Computed values

NbS in P-6m2, r2SCAN structure by PBEsol → ⟨v_F⟩ 6.07 ×10⁵ m/s
orthorhombic Al3 Zr2 in Fdd2, geometry optimized at the r²SCAN level, axis convention c < a < b by PBEsol → ⟨v_F⟩ 3.66 ×10⁵ m/s
ullmannite-type PdSbS in P213, structure optimized with r2SCAN by LAK → ⟨v_F⟩ 4.42 ×10⁵ m/s
rhombohedral Ag4 Sb2 Sr1 in R-3m, structure optimized with r2SCAN by LAK → ⟨v_F⟩ 6.03 ×10⁵ m/s
orthorhombic Ba1 In4 Ir1 in Pmma, r2SCAN-optimized geometry with lattice parameters b < c < a by LAK → ⟨v_F⟩ 6.73 ×10⁵ m/s
monoclinic Bi2 Pd3 S2 in C2/m, DFT structure at the r2SCAN level, a axis longest and c shortest by HSE06 → ⟨v_F⟩ 7.78 ×10⁵ m/s
hexagonal Ca1 Pb1 Pd1 in P-62m, structure optimized with r2SCAN by r²SCAN → ⟨v_F⟩ 5.83 ×10⁵ m/s
Heusler Cu2ScAl, structure optimized with r2SCAN by PBEsol → ⟨v_F⟩ 6.35 ×10⁵ m/s
orthorhombic C2 La1 Ni1 in Amm2, r²SCAN geometry, a < b < c setting by LAK → ⟨v_F⟩ 3.49 ×10⁵ m/s
TaNiGe in Pnma, r2SCAN structure, axes b < a < c by PBEsol → ⟨v_F⟩ 3.10 ×10⁵ m/s
NaCl-type LaSb, structure optimized with r2SCAN by HSE06 (remark: without dispersion, so weakly bound layers or chains may lie too far apart; its Fermi surface is small, so slight doping could change this greatly) → ⟨v_F⟩ 5.26 ×10⁵ m/s
IrIn3 in P42/mnm, r2SCAN structure by PBEsol → ⟨v_F⟩ 4.38 ×10⁵ m/s
hexagonal I1 La2 Ni2 in P-6m2, structure optimized with r2SCAN by HSE06 (remark: without dispersion, so weakly bound layers or chains may lie too far apart) → ⟨v_F⟩ 3.70 ×10⁵ m/s
orthorhombic Ga4 Lu1 Ni1 in Cmcm, structure optimized with r2SCAN, axes chosen so that b > c > a by PBEsol → ⟨v_F⟩ 7.26 ×10⁵ m/s
tetragonal Mg in I4/mmm, structure optimized with r2SCAN by r²SCAN (remark: in the main functional it relaxed into a higher symmetry; the lattice has imaginary phonons at 295 K in one or more functionals) → ⟨v_F⟩ 13.0 ×10⁵ m/s
orthorhombic Ca1 Pt1 Sb1 in Pnma, DFT-r2SCAN optimised structure, b_0 < a_0 < c_0 by r2SCAN + spin-orbit coupling → ⟨v_F⟩ 5.46 ×10⁵ m/s